a collision-limit estimate on ωB97M(2)//PBE0-D3(BJ) run on gas-phase reaction Si(OMe)3(acac) → Si(OMe)3 + acac, acac: acetylacetonato (remark: not checked against measurements) finished: log10(k∞,max/s⁻¹) at 200 °C = -25.9, log10(k∞,max/s⁻¹) at 300 °C = -17.6, log10(k∞,max/s⁻¹) at 400 °C = -11.9